Calculated properties

With PET-OMat-S (machine-learned potential), we obtain for a 2D form of ordered Sn<sub>0.75</sub>Ge<sub>0.25</sub>Se an alloy formation energy referenced to the corresponding GeSe and SnSe sheets of 4.191 meV/atom.
Calculations on a 2D form of ordered Sn<sub>0.5</sub>Ge<sub>0.5</sub>Se with GGA-PBEsol yield an alloy formation energy referenced to the corresponding GeSe and SnSe sheets of 10.77 meV/atom.